post-perovskite MgGeO3 [Cmcm], Ge on Mg's site, in the growth that favours it most; r2SCAN with HSE06 band edges (remark: further charges may be stable); E_form (E_F at midgap) 0.39 eV
Nb₂Ba₄TeO₁₂ [R3m], lanthanum substitutional on barium, 3a site, fractional coordinates 0, 0, 0, growth limit where the defect forms most readily; r2SCAN with HSE06 band edges (remark: further charges may be stable); E_form (E_F at midgap) 0.11 eV
BaZnBO₃F [P6̄], lanthanum substitutional on barium, growth conditions giving the lowest defect formation energy; r2SCAN with HSE06 band edges (remark: further charges may be stable); E_form (E_F at midgap) 0.19 eV
BiCa₂SrN [P4/mmm], gadolinium substitutional on calcium, growth conditions giving the lowest defect formation energy; r2SCAN+rVV10 with HSE06 band edges (remark: further charges may be stable); E_form (E_F at midgap) 0.51 eV
SrBi₆O₂₀P₄ [P1̄], vanadium substitutional on bismuth, 2i site, fractional coordinates 0.33, 0.13, 0.51, growth regime where this defect forms most readily; r2SCAN with HSE06 band edges; E_form (E_F at midgap) 1.09 eV
double perovskite Ba2MgWO6 [Fm-3m], interstitial H, in the growth that favours it most; r2SCAN with HSE06 band edges (remark: further charges may be stable); E_form (E_F at midgap) 0.57 eV
Sn₉TiO₂₀ [C2/m], titanium self-interstitial, growth conditions giving the lowest defect formation energy; r2SCAN with HSE06 band edges (remark: further charges may be stable); E_form (E_F at midgap) -0.77 eV
VTa₉O₂₅ [I4̄], molybdenum substitutional on vanadium, growth conditions giving the lowest defect formation energy; r2SCAN with HSE06 band edges (remark: further charges may be stable); E_form (E_F at midgap) -1.14 eV
lithium metagermanate (Li₂GeO₃) [Cmc2₁], lithium-on-germanium antisite defect, growth conditions giving the lowest defect formation energy; r2SCAN with HSE06 band edges; E_form (E_F at midgap) 3.09 eV
LaGeBO5 [P31], Al on Ge's site, in the growth that favours it most; r2SCAN with HSE06 band edges; E_form (E_F at midgap) 0.18 eV
In₂C₃N₆ [R3̄c], aluminum substitutional on indium, host decomposition products as atomic reservoirs; r2SCAN with HSE06 band edges; E_form (E_F at midgap) 0.69 eV
hafnium germanate (HfGeO₄) [I4₁/a], hafnium-on-germanium antisite defect, growth conditions giving the lowest defect formation energy; r2SCAN with HSE06 band edges (remark: further charges may be stable); E_form (E_F at midgap) 0.65 eV